r2SCAN meta-GGA predicts that tetragonal EuFe2Si2 [I4/mmm] (remark: doubtful: it relaxed to a cell whose proportions differ from the given one's by over 8%) has a DOS within ~0.4 eV of EF of 1.534 states/eV per atom, a spin polarization ratio near the Fermi energy of 61.38 % and a largest atomic spin magnetic moment of 6.644 μ_B.

HISS gives trigonal Zr3S3Se2Te [P3m1] a DOS within ~0.4 eV of EF of 0.162 states/eV per atom.

r²SCAN-L predicts that tetragonal MgHfZr6 [P4/mmm] has a DOS within ~0.4 eV of EF of 1.234 states/eV per atom.

r2SCAN meta-GGA gives a manganese-for-titanium substitution (3-fold site) in rhombohedral Ti8CN4 [R-3m] (1/16 substitution) a DOS within ~0.4 eV of EF of 0.500 states/eV per atom, a spin polarization ratio near the Fermi energy of -2.68 %, a total magnetic moment per cell of 3.094 μ_B and a largest atomic spin magnetic moment of 3.387 μ_B.

r2SCAN meta-GGA gives a neutral Ti vacancy in Ti2MoPd [Fm-3m] (32-atom cell) a DOS within ~0.4 eV of EF of 0.641 states/eV per atom.

GGA-PBEsol gives a zirconium-for-vanadium substitution in orthorhombic TaV2Ge6 [C222] (1/8 substitution) a DOS within ~0.4 eV of EF of 0.438 states/eV per atom.

vdW-DF2 predicts that a neutral Y-on-Ca antisite in Ca2YAu3 [Cmmm] (24-atom cell) has a DOS within ~0.4 eV of EF of 0.619 states/eV per atom.

vdW-DF-cx predicts that a neutral Hf vacancy in a sheet of Hf2TaSe6 (27-atom cell) (remark: doubtful) has a DOS within ~0.4 eV of EF of 0.324 states/eV per atom.

HSE06+D3(BJ) predicts that a neutral Bi vacancy in BiSb2Te4 [R-3m] (28-atom cell) has a DOS within ~0.4 eV of EF of 0.206 states/eV per atom.

r2SCAN meta-GGA predicts that Pt substituting for Pd (4-fold site) in BaPd2P2 [Cmme] (1 in 12) (remark: doubtful: the cells may differ in a second way, such as a distortion that only some of them made, so their differences needn't come from the stated change) has a DOS within ~0.4 eV of EF of 0.425 states/eV per atom.

GGA-PBEsol predicts that orthorhombic Hf2TiCu4Si4 [Immm] has a DOS within ~0.4 eV of EF of 0.432 states/eV per atom and an alloy formation enthalpy from the Immm parent compounds Hf3Cu4Si4 and Ti3Cu4Si4 of 10.77 meV/atom.

r²SCAN+rVV10 gives a neutral native selenium interstitial in hexagonal TaWSe4 [P-6m2] (24 atoms/cell) (remark: doubtful: the cells may differ in a second way, such as a distortion that only some of them made, so their differences needn't come from the stated change) a DOS within ~0.4 eV of EF of 0.300 states/eV per atom.

GGA-PBEsol gives a strontium-for-neptunium substitution in trigonal NpH3 [P-3m1] (1/12 substitution) a DOS within ~0.4 eV of EF of 1.011 states/eV per atom, a spin polarization ratio near the Fermi energy of 9.31 %, a total magnetic moment per cell of 4.325 μ_B and a largest atomic spin magnetic moment of 2.802 μ_B.

HSE06 hybrid DFT predicts that a neutral copper-on-tin antisite defect (site 2 of 3) in trigonal Ni2Au3CuSn6 [P-3m1] (36 atoms/cell) has a DOS within ~0.4 eV of EF of 0.313 states/eV per atom.

HSE12s gives Zn substituting for Pd in Sc4PdNi2Cu [R-3m] (1 in 4) a DOS within ~0.4 eV of EF of 0.535 states/eV per atom.

GGA-PBEsol predicts that trigonal WMo2CrN4 [P3m1] has a DOS within ~0.4 eV of EF of 0.491 states/eV per atom.